Q: What does LAK ΔSCF on r2SCAN geometries give for the nearest metal to an H on metal at interstitial H (charge -1) in amorphous InGaZnO4 (cooled at 270 K/ps) (remark: not checked against measurements; a learned potential made the glass; some sites include a lasting rearrangement of the glass; most sites probably have a lower form)?
A: The scatter (1σ) of the core-level Ga 2p binding-energy shift (over 12 sites where that is Ga) is 0.23 eV and the scatter (1σ) of the core-level In 3d binding-energy shift (over 6 sites where that is In) is 0.32 eV.

Q: What does LAK ΔSCF on r2SCAN geometries give for a metal with a share of the trapped electrons at interstitial H (charge -1; with two electrons trapped on metals) in amorphous In-Ga-Zn oxide (In:Ga:Zn = 2:3:1) (remark: not checked against measurements; a learned potential made the glass; some sites may ionize in a larger cell; some sites include a lasting rearrangement of the glass; most sites are probably less stable than at charge +1)?
A: The scatter (1σ) of the core-level Ga 2p binding-energy shift (over 7 sites where that is Ga) is 0.22 eV.

Q: What does HSE06 ΔSCF on r2SCAN geometries give for the nearest metal to an H on metal at an O vacancy holding one H (charge +1) in a-GaZnO (Ga:Zn = 2:1) (remark: not checked against measurements; a learned potential made the glass; some sites include a lasting rearrangement of the glass)?
A: The scatter (1σ) of the core-level Ga 2p binding-energy shift (over 6 sites where that is Ga) is 0.52 eV.

Q: What does LAK ΔSCF on r2SCAN geometries give for the nearest metal to an H on metal at an O vacancy holding one H (charge -1; with two electrons trapped on metals) in a-InGaO (In:Ga = 1:1) (remark: not checked against measurements; a learned potential made the glass; some sites may ionize in a larger cell; most sites are probably less stable than at charge +1)?
A: The scatter (1σ) of the core-level Ga 2p binding-energy shift (over 7 sites where that is Ga) is 0.18 eV.